Computed values

* Pd2Au3In2 [C2/m], (100) surface, 8.6 Å film: r2SCAN electron work function 4.58 eV